DFT results

[r2SCAN on r2SCAN+rVV10 geometries] clean (110) surface of tungsten, surface W atom (bonded to 10 W, and to F of the adsorbate; level with the adsorbate-free surface's top heavy atom; one of 4 alike) beside intact adsorbed MoF6, at a coverage of 0.88/nm² (remark: partly dissociated, with a bond stretched by over 18%; at best metastable, as a reacted form is lower): Bader atomic charge q(W) in the electronic ground state = 0.23 e, Bader charge on core-ionised W, counting the hole's positive charge = -0.32 e, initial-state W 4f7/2 CLS range over like atoms (max − min) = 0.19 eV